Computed values

PBEsol gives ScAl3O6 [R3] (+2.4% uniaxial strain along [0001]) a volume of 9.4 Å3/atom.